Computed values

Formula; System; Method; Remark; ΔH‡(298 K) relative to separated reactants on the singlet surface [kJ mol⁻¹]
gas-phase reaction SiCl3(CH2CH2CH3) + SiF(OSiH3)3 → SiFCl2(CH2CH2CH3) + SiCl(OSiH3)3; "second reactant: a molecular model of a fluoride; surface modeled: silica"; PBE0-D3(BJ)//ωB97X-D3(BJ); not checked against measurements; 161.4